* Ga4Al2N3As2P in R3: HSE06 (remark: doubtful: it includes the strain energy of another functional's geometry) energy of formation -0.36 eV per atom
* Ca4Cu3AgTe4F4 in I-42m: r²SCAN energy of formation -2.06 eV per atom
* CsRb3Pd2H4 in Amm2: N12 energy of formation -0.09 eV per atom
* BaSrNiPtPb6 in Amm2: PBEsol energy of formation -0.35 eV per atom